{"formula": "amorphous InGaZnO4 of low density (4.75 g/cm³)", "case": "Ga atom (bonded to 4 O; 1.93 Å from the defect) at an O vacancy holding one H (charge +1; as H on metal; the missing O was bonded to 2 In and 1 Ga; nearest metals Ga at 1.9 Å, In at 2.4 Å, In at 2.9 Å, Zn at 3.3 Å and Zn at 4.0 Å)", "xc": "HSE06 on r2SCAN geometries", "remark": "such values missed their lab check; a learned potential made the glass", "⁷¹Ga quadrupolar coupling constant C_Q [MHz]": 21.2}